First-principles data

## LiSrAl2 intermetallic (Cmcm)
r2SCAN+rVV10 results
formation energy: -0.2 eV per atom

## HfBi (Cmcm)
DFT (r2SCAN) results
formation energy: -0.2 eV per atom

## KFeOS (Cmcm)
DFT (r2SCAN) results
formation energy: -1.4 eV per atom

## Zr4O7(O2) (P1)
DFT (r2SCAN) results
formation energy: -3.3 eV per atom

## Ti5Si3B (P63/mcm)
DFT (r2SCAN) results
formation energy: -0.8 eV per atom

## lithium vanadium sulfide (LiVS2) (C2/m)
r2SCAN+rVV10 results
formation energy: -1.4 eV per atom

## GeNbSbO6 (P3)
r2SCAN+rVV10 results
formation energy: -2.1 eV per atom

## Ti2Nb2W3Si4N13 (P3m1)
DFT (PBEsol) results
formation energy: -1.2 eV per atom

## cesium niobium molybdenum telluride (CsNbMoTe4) (Pbcm)
hybrid DFT (HSE06) results
formation energy: -0.7 eV per atom

## Re3CoOs (Pmma)
DFT (r2SCAN) results
formation energy: 0.0 eV per atom

## Cd3GaSbSe2S (Pmm2)
DFT (r2SCAN) results
formation energy: -0.6 eV per atom

## alpha-ZnMoO4
DFT (r2SCAN) results
formation energy: -2.0 eV per atom
measured: formation enthalpy = -1139.7 kJ/mol

## La8NiRh5 intermetallic (I-4)
DFT (r2SCAN) results
formation energy: -0.7 eV per atom

## LuPtP (F-43m)
HSEsol results
formation energy: -1.1 eV per atom

## calcium aluminum oxide (CaAl2O4) (P21/m)
DFT (r2SCAN) results
formation energy: -3.3 eV per atom
measured: CaAl2O4 (orthorhombic): formation enthalpy = -2326 kJ/mol

## strontium molybdenum oxide (Sr3MoO6) (P1)
DFT (r2SCAN) results
formation energy: -2.9 eV per atom